Calculated properties

We ran M08-SO on HgCdSTe (R3m) ((0001) biaxial strain, ε = -1%) and found that its calculated smallest direct gap is 1.534 eV.

When SnZrO₃ (P4mm) (+1% uniaxial deformation along [110], cell otherwise fixed) is calculated with DFT-LDA, the calculated smallest direct gap is 2.103 eV.

When CaZrSeO₆ (P312) ((112̄0) biaxial strain, ε = +1.6%) is calculated with r²SCAN, the calculated smallest direct gap is 2.672 eV.

We ran TASK on Mg₂LuTaO₆ (R3) and found that its calculated smallest direct gap is 5.574 eV.